Computed values

HSE06 gives As substituting for N (site 1 of 3) in Mg2TiSiN4 (Pmn21) (1 in 16) a cell parameter a of 6.417 angstrom, a b-axis length of 5.794 angstrom, a c-axis length of 5.128 angstrom, an avg. dopant–NN distance (4 neighbors) of 2.347 angstrom and a lattice volume change on a per-atom basis of 4.369 %. PBEsol predicts that Ca substituting for Gd in Gd2SnS5 (Pbam) (1 in 8) has a ΔE$_{sub}$ of 1.5 eV. HSE06 predicts that Si$_{Pt}$ (q = 0) in EuPt$_2$Si$_2$ (Fmmm, #69) (30-atom cell, chemical potentials of the pure elements) (remark: doubtful: it includes the strain energy of another functional's geometry) has an energy of formation of 1.9 eV. r2SCAN+rVV10 gives a PbTe$_3$(100) slab (P4/nmm, #129) (6.7 Å thick film) a work function φ of 4.8 eV. rVV10 predicts that Al$_{Zr}$ in ZrS$_3$ (P2$_1$/m, #11) (1 out of 8) has a total spin moment per cell of 1 μ_B and a largest atomic spin magnetic moment of 0.140 μ_B. PET-OMat-S (machine-learned potential) predicts that La2PdNiCu (P21/m) has a formation energy per atom of -0.5 eV atom⁻¹. HSE06 predicts that La2Cu4As2P (C2221) has a computed energy band gap of 0.0 eV. LDA predicts that U$_2$N$_2$Te (I4/mmm, #139) has a N(E) within ~0.2 eV of E$_F$ of 1.665 states/eV per atom, an electron spin polarization in an energy window around E$_F$ of 91.39 % and a largest atomic spin magnetic moment of 1.430 μ_B.